According to hybrid DFT (HSE06), the interface of Si on Si0.75Ge0.25(001) (remark: the alloy is an ordered stand-in) has a hole barrier from Si into Si0.75Ge0.25 of -0.09 eV and an electron barrier from Si0.75Ge0.25 into Si of -0.06 eV.